NpI3 (Cmcm): calculated and measured properties

Density. Measurements give 6.82 g/cm³ (orthorhombic). Calculations give 6.79 g/cm³ with r²SCAN+rVV10 and 6.742 g/cm³ with rVV10.

Formation energy. Experiment gives -120 kcal/mol, or -1.3 eV/atom (formation enthalpy, 298 K). Calculations give -1.425 eV/atom with r²SCAN+rVV10.